{"formula": "CaCoO₂", "sg": "P2₁/m, No. 11", "xc": "r2SCAN", "maximum atomic magnetic moment μ_max [μB]": 2.44, "μ0M [T]": 0.00, "FM stabilisation energy against the most favourable competing order [meV per magnetic atom]": -36.8}